Simulation summary

crystal  symmetry  method  shear modulus of elasticity [GPa]  modulus of elasticity [GPa]
MgSc3CrZr3N8  No. 166  r²SCAN  171  410